With ωB97X-D3(BJ), we obtain for the gas-phase ligand exchange RhCl3 + Si(CH3)3(N(CH3)2) → Rh(N(CH3)2)Cl2 + SiCl(CH3)3 (remark: a ground state's spin is unsure) a reaction entropy at 298 K and 1 bar of 14.1 J/(mol K) and a zero-point contribution to the reaction enthalpy of -2.0 kJ/mol. Calculations on the exchange reaction BBr3(g) + SiCl(CH3)3(g) → BBr2Cl(g) + SiBr(CH3)3(g) with ωB97X-D3(BJ) yield a reaction entropy at 298 K and 1 bar of 8.8 J/(mol K) and a zero-point contribution to the reaction enthalpy of 0.6 kJ/mol. With ωB97X-D3(BJ), we obtain for the gas-phase abstraction Rh(MeCp)(chd) + Cl → Rh(cyclo[C(CH2)CHCHCHCH])(chd) + HCl (chd: 1,3-cyclohexadiene) a reaction entropy at 298 K and 1 bar of 23.8 J/(mol K) and a zero-point contribution to the reaction enthalpy of -18.5 kJ/mol. With ωB97X-D3(BJ), we obtain for the exchange reaction WOF4(g) + SiCl4(g) → WOClF3(g) + SiCl3F(g) a reaction entropy at 298 K and 1 bar of 22.6 J/(mol K) and a zero-point contribution to the reaction enthalpy of 0.7 kJ/mol.